Computed values

Crystal  Case  Method  Remark  Total energy relative to the ferroelectric orthorhombic (Pca2_1) film [meV per formula unit]
yttrium-doped tetragonal HfO₂ (space group P42/nmc) with Y on 6.25% of its cation sites and compensating vacancies on 1.56% of its O sites  clamped to the polar phase's (001) plane at -3% biaxial strain, in its own lowest orientation, one quasi-random Hf30Y2O63 cell  HSE06 on r²SCAN+rVV10 geometries  the same calculation in r2SCAN+rVV10 missed its lab check  3.6